HSEsol predicts that cubic Sr2Si (Fm-3m) (-1.6% biaxial strain in the (001) plane) has a calculated bandgap of 0.60 eV.
PBEsol gives Mo₂TiNb₂ (I4/mmm) an elastic stiffness constant C33 of 278.7 GPa, an elastic stiffness constant C44 of 54.83 GPa, an unscreened plasma energy averaged over polarisation directions of 6.231 eV, an in-plane Drude plasma frequency of 6.780 eV, a Drude plasma frequency for light polarized along c of 4.953 eV and a product of resistivity and electron mean free path, averaged over directions of 6.076 10⁻¹⁶ Ω m².
HISS gives MnAu₂GeS₄ (I4̄) a me* of 0.20 m₀.
PBEsol predicts that AgCo₇ (Fm3̄m) has a lowest zone-center optical phonon frequency (negative if imaginary) of 91.62 cm-1.